Calculated properties

a C dangling bond (backed by three Si, a C adatom over a second-layer C) with added NH2 near the interface of SiO2 on the polar faces of 4H-SiC, 0.4 Å into the amorphous SiO2 from interface 1, the Si face, (0001), of 4H-SiC against SiO2 by HSE (remark: one site in one model; its depth differs with its charge) -> total spin magnetization in charge state 0 0.00 μ_B
one C atom on free-standing monolayer h-BN with a mono-H-terminated tetravacancy (one N and its three neighbours removed, 6 terminated rim atoms), position: landing site by r2SCAN+rVV10 (remark: bonds of the sheet break open) -> total magnetization 0.00 μ_B
H interstitial near the GeO2–Ge(110) interface, d = 2.4 Å into Ge from interface 2, 2-fold Ge coordination for q = +1, 1-fold for q = -1 by HSE (remark: one site in one model) -> total spin magnetization in charge state +1 0.00 μ_B, d_min of the H atom (bond to Ge, q = +1) 1.667 Å, q_IAO(H), charge state +1 -0.10 e
interstitial-type Cl defect near the boundary of non-crystalline Al2O3 on non-crystalline InGa3Zn2O8, interface 2, 1.3 Å into a-InGa3Zn2O8, bonds to 1 Ga + 1 In + 1 Zn (q = +1) and to 1 Ga + 1 Zn (q = -1) by HSE (remark: one site in one model; the defect moves or rebonds away from this site) -> total spin magnetization in charge state +1 0.00 μ_B, d_min of the Cl atom (bond to In, q = +1) 2.485 Å, q_IAO(Cl), charge state +1 -0.27 e
V_O + H near the interface of a-Hf0.5Zr0.5O2 on a-SiO2, at a depth of 0.3 Å in amorphous Hf0.5Zr0.5O2 from interface 1 by HSE (remark: one site in one model) -> total spin magnetization in charge state +1 0.00 μ_B, d_min of the H atom (bond to Si, q = +1) 1.492 Å, q_IAO(H), charge state +1 -0.22 e
interstitial O near the interface of amorphous HfO2 on amorphous Al2O3, 5.1 Å into the amorphous Al2O3 from interface 2, bonded to 2 O at charge +2, bonded to 3 Al at charge -2 by HSE (remark: one site in one model; its depth differs with its charge) -> total spin magnetization in charge state +1 1 μ_B, O–O bond length, the shortest bond of the O atom, in charge state +1 1.304 Å, q_IAO(O), charge state +1 -0.17 e, largest atomic Hirshfeld spin population, on O, charge state +1 0.45 μ_B
individual Br atom on an unsupported graphene layer without defects, position: landing site by r2SCAN+rVV10 (remark: the spin state depends on the k-mesh) -> total magnetization 0.80 μ_B
N_O near the SiO2/Al0.25Ga0.75N heterointerface on the polar faces, amorphous SiO2 on Al0.25Ga0.75N(000-1) (N face), interface no. 2, 2.5 Å from the interface into the SiO2, site with 2 Si nearest neighbours by HSE (remark: one site in one model) -> total spin magnetization in charge state 0 1 μ_B, d_min of the N atom (bond to Si, q = 0) 1.721 Å, q_IAO(N), charge state 0 -0.75 e, largest atomic Hirshfeld spin population, on N, charge state 0 0.75 μ_B
one N atom on free-standing monolayer 1H-MoS2 with two S vacancies, one in each face and as close as they can be, position: landing site by RPBE-D3(0) on r2SCAN+rVV10 geometries -> total magnetization 1 μ_B
O vacancy with added N near the Al2O3/Si(001) interface, d = 0.2 Å from interface 1 (upper Si(001)/a-Al2O3 interface) into amorphous Al2O3 by HSE (remark: one site in one model) -> total spin magnetization in charge state 0 1 μ_B, d_min of the N atom (bond to Si, q = 0) 1.686 Å, q_IAO(N), charge state 0 -1.11 e, largest atomic Hirshfeld spin population, on N, charge state 0 0.06 μ_B
one C atom on free-standing pristine monolayer 1H-WS2, where it lands by RPBE-D3(0) on r2SCAN+rVV10 geometries -> total magnetization 2 μ_B
defect complex of an oxygen vacancy and an added nitrogen atom near the a-HfO2/a-SiO2 heterointerface (model 2), at a depth of 1.0 Å in amorphous HfO2 from interface 1 by HSE (remark: one site in one model) -> total spin magnetization in charge state +5 0.00 μ_B, d_min of the N atom (bond to O, q = +5) 1.236 Å, q_IAO(N), charge state +5 0.35 e
Au_Si associated with H near the HfO2/SiO2/Si0.75Ge0.25(001) interface, Si0.75Ge0.25 strained to Si, Si0.75Ge0.25 side, 3.0 Å from interface 1, i.e. the upper (001) face of Si0.75Ge0.25 meeting SiO2 by HSE (remark: one site in one model) -> total spin magnetization in charge state -2 0.00 μ_B
indium substituting for hafnium near the interface of amorphous HfO2 on amorphous InGaZnO4, within a-HfO2, 0.4 Å beyond interface 1, first shell of 6 O by HSE (remark: one site in one model) -> total spin magnetization in charge state +1 0.00 μ_B, d_min of the In atom (bond to O, q = +1) 1.980 Å, q_IAO(In), charge state +1 1.14 e
interstitial H near the interface of HfO2/SiO2 on Si(001) (model 2), 0.6 Å into the Si from interface 4, the lower (001) face of Si against SiO2, bonded to 1 O at charge +1, bonded to 1 Hf + 1 Si at charge -1 by HSE (remark: one site in one model; its depth differs with its charge) -> total spin magnetization in charge state +1 0.00 μ_B, d_min of the H atom (bond to O, q = +1) 0.969 Å, q_IAO(H), charge state +1 0.43 e
interstitial oxygen near the interface between amorphous SiO2 and amorphous InGaZnO4 in model 2, interface 2, depth 1.1 Å into a-SiO2, CN(In) = 1 and CN(O) = 1 for charge +1, CN(In) = 3 for charge -2 by HSE (remark: one site in one model; the defect moves or rebonds away from this site) -> total spin magnetization in charge state -2 0.00 μ_B, d_min of the O atom (bond to In, q = -2) 2.035 Å, q_IAO(O), charge state -2 -0.86 e